Computed values

formula & space group & system & method & remark & Hf-177 isotropic HFCC [MHz] & ¹⁷⁷Hf dipolar HFC A_dip (A∥ = A_iso + 2A_dip) [MHz] \\
\hline
monoclinic HfO2 & P21/c & La on Hf's site next to N on O's site, charge -1, spin 1/2, on the O site with 4 Hf at a mean 2.20 Å, about C1 symmetry, nucleus: Hf with 6 O at 2.04 to 2.29 Å and 1 N at 2.22 Å, 2.22 Å from the atom with the most spin & PBEsol on HSE06 geometries & this charge is never the stable one; the isotropic part lacks core polarization & -9.32 & 1.15 \\